Calculated properties

* OH-terminated amorphous HfO₂ (6.7 OH nm⁻²), surface Hf atom (bonded to 6 O, and to O of the adsorbate; 3.2 Å below the adsorbate-free surface's top heavy atom) beside intact adsorbed tBuCOOH, adsorption density 0.84 nm⁻²: r²SCAN ΔSCF on r²SCAN+rVV10 geometries (remark: its lab check passed, but had no case like this; one small patch, and a learned potential made the glass; its calibration, in a metal, may not carry over; at best metastable, as a reacted form is lower; less sure for a transition metal in a compound) core-level Hf 4f7/2 binding energy (from the vacuum level of the adsorbate-free surface, calibrated to one measured line) 20.86 eV